Task: estimate the HSE06 result for F₆NiSn₂ (No. 147).
Answer: hole effective mass mh* harmonically averaged over directions 3.881 m₀ and highest spin moment of any atom 1.794 μ_B